Task: estimate the ωB97M-V/C-PCM//B3LYP-D4 with no outer waters and a literature proton hydration energy result for the aqueous half-reaction [RuO3(OH)(H2O)] + e⁻ ⇌ [RuO3(OH)(H2O)]⁻ (remark: the same calculation in ωB97M-V/SMD missed its lab check).
Answer: standard-state reduction potential referenced to SHE 1.44 V

Task: estimate the r2SCAN-D4/SMD//B3LYP-D4 with no outer waters and a literature proton hydration energy result for the aqueous half-reaction [MoO(H2O)5]²⁺ + e⁻ ⇌ [Mo(OH)2(H2O)4]⁺ (remark: the same calculation in ωB97M-V/SMD missed its lab check; the method's mean absolute error on like measurements is 0.26 V).
Answer: standard-state reduction potential referenced to SHE -0.15 V

Q: What does ωB97M-V/SMD//B3LYP-D4 with no outer waters give for the aqueous half-reaction [TiO(H2O)5]²⁺ + H⁺ + e⁻ ⇌ [Ti(OH)(H2O)5]²⁺ (remark: this method missed its lab check; the method's mean absolute error on like measurements is 0.49 V)?
A: The standard-state reduction potential referenced to SHE is 0.37 V.

Q: What does PBE0-D3(BJ)/SMD//B3LYP-D4 with 12 explicit outer waters give for the aqueous half-reaction [Ce(OH)3(H2O)4]⁺ + e⁻ ⇌ [Ce(OH)3(H2O)3] + H2O (remark: the method's mean absolute error on like measurements is 0.19 V)?
A: The standard-state reduction potential referenced to SHE is 1.03 V.

Q: What does PBE0-D3(BJ)/SMD//B3LYP-D4 with 12 explicit outer waters give for the aqueous half-reaction [Co(OH)(H2O)5]²⁺ + e⁻ ⇌ [Co(OH)(H2O)5]⁺ (remark: the method's mean absolute error on like measurements is 0.19 V)?
A: The standard-state reduction potential referenced to SHE is 1.72 V.

Q: What does r2SCAN-D4/SMD//B3LYP-D4 with 12 explicit outer waters give for the aqueous half-reaction [SnF3(OH)(H2O)2] + 2 e⁻ ⇌ [SnF3(OH)]²⁻ + 2 H2O (remark: the method's mean absolute error on like measurements is 0.30 V)?
A: The standard-state reduction potential referenced to SHE is -0.24 V.

Q: What does DLPNO-CCSD(T)/CBS//B3LYP-D4 plus ωB97M-V/SMD solvation with no outer waters give for the aqueous half-reaction [SbCl2(OH)4]⁻ + 2 H⁺ + 2 e⁻ ⇌ [SbCl2(OH)2]⁻ + 2 H2O (remark: the same calculation in ωB97M-V/SMD missed its lab check; the method's mean absolute error on like measurements is 0.29 V)?
A: The standard-state reduction potential referenced to SHE is 0.73 V.

Task: estimate the ωB97M-V/SMD//B3LYP-D4 with 12 explicit outer waters result for the aqueous half-reaction [Cu(C7H3NO4)(H2O)2] + e⁻ ⇌ [Cu(C7H3NO4)(H2O)2]⁻ (ligand, in any protonation state: dipicolinate) (remark: the method's mean absolute error on like measurements is 0.19 V).
Answer: standard-state reduction potential referenced to SHE -0.10 V

Task: estimate the ωB97M-V/SMD//B3LYP-D4 with 12 explicit outer waters result for the aqueous half-reaction [VO(OH)3] + H2O + e⁻ ⇌ [VO(OH)3(H2O)]⁻ (remark: the method's mean absolute error on like measurements is 0.19 V).
Answer: standard-state reduction potential referenced to SHE 0.51 V

Task: estimate the r2SCAN-D4/SMD//B3LYP-D4 with 12 explicit outer waters result for the aqueous half-reaction [Cu(C4H13N3)(H2O)2]²⁺ + e⁻ ⇌ [Cu(C4H13N3)(H2O)]⁺ + H2O (ligand, in any protonation state: diethylenetriamine) (remark: the method's mean absolute error on like measurements is 0.30 V).
Answer: standard-state reduction potential referenced to SHE -0.58 V

Q: What does LC-ωPBE-D3(BJ)/SMD//B3LYP-D4 with no outer waters and a literature proton hydration energy give for the aqueous half-reaction [Cu(C2H3O2)2(H2O)3] + e⁻ ⇌ [Cu(C2H3O2)2]⁻ + 3 H2O (ligand, in any protonation state: acetate) (remark: the same calculation in ωB97M-V/SMD missed its lab check; the method's mean absolute error on like measurements is 0.44 V)?
A: The standard-state reduction potential referenced to SHE is 0.51 V.

Q: What does ωB97M-V/C-PCM//B3LYP-D4 with no outer waters and a literature proton hydration energy give for the aqueous half-reaction [Cu(C6H4NO2)(H2O)4]⁺ + e⁻ ⇌ [Cu(C6H4NO2)(H2O)] + 3 H2O (ligand, in any protonation state: picolinate) (remark: the same calculation in ωB97M-V/SMD missed its lab check; a structure keeps a stray imaginary mode)?
A: The standard-state reduction potential referenced to SHE is 0.40 V.